V_O–N complex near the a-SiO2/a-InGaZnO4 interface, model 2, at a depth of 0.5 Å in amorphous InGaZnO4 from interface 1
functional: HSE06
remark: one site in one model
total spin magnetisation in charge state 0: 1 Bohr magnetons
closest-neighbor bond length of the N atom, to Si, charge state 0: 1.751 angstrom
intrinsic atomic orbital charge, N atom, q = 0: -0.88 e
largest atomic Hirshfeld spin population, on N, charge state 0: 0.79 Bohr magnetons